Task: estimate the DFT (r2SCAN) result for the (1 0 3) PbU2O2 surface in I4/mmm, #139.
Answer: work function Φ 3.29 eV

Task: estimate the DFT (r2SCAN) result for the (1 3 1) Lu3GeS2 surface in C2/c, #15.
Answer: work function Φ 3.07 eV

Task: estimate the DFT (r2SCAN) result for the (001) surface of ScPtCd in Cmcm.
Answer: work function Φ 4.04 eV

Task: estimate the DFT (r2SCAN) result for the (0 1 0) Fe2Pt3 surface in Fdd2, #43.
Answer: work function Φ 4.51 eV

In the lab, Ta (Im-3m) shows a work function of 4.12 eV (thermionic cathode material).
Q: What does DFT (r2SCAN) give for the (2 0 1) β-elemental tantalum surface in P42/mnm, #136?
A: The work function Φ is 3.95 eV.

Task: estimate the DFT (r2SCAN) result for the (0 0 1) Pd7Zn8 surface in Immm, #71.
Answer: work function Φ 3.35 eV

Task: estimate the DFT (r2SCAN) result for the (1 1 1) Zr3S4 surface in Cmmm, #65.
Answer: work function Φ 3.84 eV

Q: What does r2SCAN+rVV10 give for the (10-14) 3R-calcium disilicide surface in R-3m, #166?
A: The work function Φ is 3.32 eV.

Task: estimate the DFT (r2SCAN) result for the (1 1 2) MgHg2 surface in P4/nmm, #129.
Answer: work function Φ 3.96 eV

Q: What does DFT (r2SCAN) give for the (11-22) LaSm2Th4N7 surface in P63/mmc, #194?
A: The work function Φ is 2.63 eV.

Q: What does r2SCAN+rVV10 give for the (20-21) Mo2Tc surface in P-3m1, #164?
A: The work function Φ is 4.07 eV.

Q: What does DFT (r2SCAN) give for the (211) surface of CsCl-type LiAg in Pm-3m?
A: The work function Φ is 3.21 eV.